Crystal  Space group  Functional  Shear modulus [GPa]  Elastic modulus (E) [GPa]  Poisson ratio  ρ [g/cm^3]  B [GPa]  Ranganathan–Ostoja-Starzewski anisotropy index
CuGa5S8  #111  r²SCAN  32.3  80.5  0.25  3.85  52.6  0.97